Computed values

Within HSE06@PBE, a sheet of GeSe (+2.25% uniaxial strain along a shortest lattice vector, other dimensions held) is found to have an ionization potential (IP) of 4.66 eV.
A 2D form of RbNbCl$_{6}$ was studied in DFT-PBEsol, where its ionization potential (IP) equals 7.60 eV.